GaAlAsSb [R3m], neutral Ga-on-Al antisite, 28-atom cell, from the pure elements; MACE-MPA-0 (machine-learned potential); formation enthalpy: 0.21 eV